- B at the bcc W Σ3(110) twist grain boundary, Γ = 1/0.85 atoms/nm²: r²SCAN (remark: this method missed its lab check) E_seg,min (from a bulk W interstitial site, negative if bound) -1.66 eV